Simulation summary

Calculations on Cd₂Zn₆S₇Se (Cm, No. 8) with Stillinger-Weber (force field) yield a volume of 21.4 Å³ per atom.
With MACE-MPA-0 (machine-learned potential), we obtain for Ni₆PbSb (P4/mmm, No. 123) a volume of 13.3 Å³ per atom.
Calculations on bcc Fe (Im-3m, No. 229) with DFT (PBE) yield a bulk modulus of 193 GPa. When it is measured, the bulk modulus is 160 GPa (approximate value).
Calculations on K2WCl6 (Fm-3m) with DFT (PBEsol) yield a density of states within about 0.2 eV of the Fermi level of 1.107 states/eV per atom.
With r2SCAN meta-GGA, we obtain for Au3Cu (Pm-3m) (remark: without LO-TO splitting) a highest zone-center phonon frequency of 158 cm⁻¹.
With DFT (PBE), we obtain for Ni₃IrGe₂Si₂ (I4mm, No. 107) (uniaxial strain ∥ [110]: -2%) a mean transverse strain of 0.929 %.
With SCAN, we obtain for rock-salt CaSe (Fm-3m) (+1.5% uniaxial strain along [110]) (remark: doubtful) a mean electron effective mass of 0.40 electron masses.
With DFT (PBE), we obtain for CsGeClI2 (Pmmm) (on the lattice of CsSnClI2) a mean distance to the nearest neighbour of 3.202 Å and a mean distance from the Ge site to its 2 nearest neighbours of 2.766 Å.
Calculations on Ge₂N₂O (Cmc2₁, No. 36) (+1.2% (100) biaxial strain) with DFT (PBE) yield a longest distance from O to its first shell of neighbours of 1.793 Å and a strain normal to the (100) plane of -0.540 %.
With WC, we obtain for ordered AlP₀.₅Sb₀.₅ (R3m, No. 160) (-3% uniaxial deformation along [0001], cell otherwise fixed) a hole mass (harmonic mean over directions) of 0.226 m_e.
With DFT (PBEsol), we obtain for vacancy-ordered double perovskite K₂TiCl₆ (uniaxial strain ∥ [110]: +0.8%) (remark: doubtful) a mean electron effective mass of 2.09 electron masses.
With DFT (PBEsol), we obtain for Ta₂Nb₂V₃N₇ (C2/m, No. 12) a formation energy of -1.17 eV per atom.